Simulation summary

Ge4Se3S (P-1), argon interstitial (Ar(i)), an ordered alloy | DFT-HSE06 (remark: the guest may have taken a host atom's site; this charge state isn't settled) | nearest-neighbour Ar–Se distance, charge state +2 2.89 angstrom | nearest-neighbour Ar–Ge distance, charge state 0 3.00 angstrom